DFT results

Within RPBE-D3//r²SCAN+rVV10, AuMe3(PMe3) adsorbed on hydroxylated α-Al2O3(0001), with 15.3 bridging OH per nm² (molecular adsorption, coverage 0.73 nm⁻²) (remark: not checked against measurements) is found to have an adsorption energy, negative when adsorption is favourable of -1.17 eV. O-site vacancy in a low-density amorphous InGaZnO4 model (5.24 g/cm³) (N = 168 atoms, sample 8, EF − E_CBM = 0, with respect to ½O2) was studied in DD-PBE0 (remark: a learned potential made the glass; not checked against measurements; corrected for the glass's own relaxation), where its formation energy E^f[X^q] of the lowest-energy site, q = 0 equals 2.76 eV.